Formula, Symmetry, Case, Functional, Atomic volume [Å³ per atom]
PbSiN2, #156, -1% (0001) biaxial strain, PBE+D3(BJ), 14.7